Calculations on B20 AlPt [P213] (uniaxial ε_[110] = +1.5%, ε_⊥ = 0) with LDA yield a density of electronic states g(E) within roughly 0.2 eV on either side of the Fermi level of 0.214 states/eV per atom.
Calculations on ordered Sn0.4Si0.2Ge0.4 [R3m] (-2.4% equibiaxial strain in (0001)) with BLYP yield a density of electronic states g(E) within roughly 0.2 eV on either side of the Fermi level of 0.096 states/eV per atom.
Calculations on Mg2PdAl [P4/mmm] with PBEsol yield a density of electronic states g(E) within roughly 0.2 eV on either side of the Fermi level of 0.346 states/eV per atom and an average Fermi velocity of 9.111 10⁵ m/s.
Calculations on beta-Ge2Mo [I4/mmm] (+1.2% equibiaxial strain in (100)) with r2SCAN yield a density of electronic states g(E) within roughly 0.2 eV on either side of the Fermi level of 0.189 states/eV per atom, an average Fermi velocity of 4.043 10⁵ m/s, an energy difference ΔE with respect to the unstrained lattice of 5.052 meV atom⁻¹ and an average in-plane normal stress (+ tensile, − compressive) of 4.374 GPa.